compound; symmetry; method; result
Ag2InGaS4; I-4; r2SCAN; elastic constant C16 0.3 GPa
Li2NiPdCd2In2; P-4m2; r2SCAN; "mean Li Bader volume 3.4 Å3; mean Ni Bader volume 16.6 Å3; mean Pd Bader volume 21.8 Å3; mean Cd Bader volume 20.9 Å3; mean In Bader volume 22.5 Å3"
Na2HgOCl2; Cmcm; r2SCAN+rVV10; VB1–VB2 splitting 0.00 eV
Ti6FeIr; I4/mmm; r2SCAN; "mean Ti Bader volume 13.9 Å3; mean Fe Bader volume 16.8 Å3; mean Ir Bader volume 24.8 Å3"